Computed values

| Crystal | Space group | Case | Functional | Remark | ²⁹Si isotropic hyperfine coupling constant [MHz] | Anisotropic HF interaction constant b for ²⁹Si (defined by A∥ = a + 2b) [MHz] |
|---|---|---|---|---|---|---|
| Si | - | sulfur-tellurium pair (S_Si–Te_Si), charge +1, spin 1/2, about Cs symmetry, nucleus: Si with 1 S at 2.29 Å and 3 Si at 2.33 to 2.36 Å, 3.97 Å from the atom with the most spin | HSE06 | probably depends on the cell's size; sensitive to the k-mesh; the isotropic part lacks core polarization | -19.6 | -7.37 |
| 4H-SiC | P63mc | As on Si's site next to B on C's site, 4H polytype, charge +1, spin 1/2, on the quasi-cubic site of C and the quasi-cubic site of Si, about C1 symmetry, nucleus: Si with 3 C at 1.87 to 1.91 Å and 1 B at 1.98 Å, 1.98 Å from the atom with the most spin | PBEsol on HSE06 geometries | probably depends on the cell's size; the isotropic part lacks core polarization | -2.68 | -7.67 |